With PBE+rVV10L, we obtain for the (001) surface plane of zirconium germanate [I4₁/a] (7.9 Å slab) (remark: doubtful: it includes the strain energy of another functional's geometry) a surface energy of 1.07 J/m². With LDA, we obtain for the (111) surface plane of intermetallic LuIn₃ [Pm3̄m] (10.3 Å slab) a surface energy of 0.90 J/m². With LDA, we obtain for the (010) surface plane of lithium metaborate [P2₁/c] (10.9 Å slab) (remark: doubtful: it includes the strain energy of another functional's geometry) a surface energy of 0.72 J/m². With PBEsol+D3, we obtain for the (010) surface plane of AlAs₃Ga₂In₃P₃ [Cm] (6.1 Å slab) (remark: doubtful: it includes the strain energy of another functional's geometry) a surface energy of 0.83 J/m². With rigid-ion Morse (force field), we obtain for the (100) surface plane of zirconium titanate [Pmma] (7.8 Å slab) a surface energy of 1.69 J/m². Experimentally, the (111) surface of BaF2 (Fm-3m) has a surface energy of 0.28 J/m² ((111) face, cleavage). Calculations on the (111) surface of cubic BaF2 [Fm-3m] (18.0 Å film) with r2SCAN (remark: doubtful: it includes the strain energy of another functional's geometry) yield a surface energy of 0.35 J/m². With PET-MAD-S 1.6 (machine-learned potential), we obtain for the (010) surface plane of CGeSi₄ [Cm] (5.4 Å slab) a surface energy of 1.36 J/m². With EAM (force field), we obtain for the (010) surface of W2Mo [Fmmm] (11.1 Å film) a surface energy of 2.43 J/m². With PET-OMat-S (machine-learned potential), we obtain for the (11-20) surface of CdGeP2 [R3m] (6.0 Å film) a surface energy of 0.41 J/m². Calculations on the (112̄0) surface plane of AsIn₂P [R3m] (4.3 Å slab) with PBE yield a surface energy of 0.40 J/m². Measurements on Au (fcc, Fm-3m) find a mean surface energy of 1.4 J/m². With PBEsol, we obtain for the (111) surface plane of body-centered cubic gold (3.7 Å slab) a surface energy of 1.35 J/m². Calculations on the (010) surface of CoAs2 [P21/c] (5.8 Å film) with r²SCAN+rVV10 (remark: doubtful: it includes the strain energy of another functional's geometry) yield a surface energy of 1.51 J/m².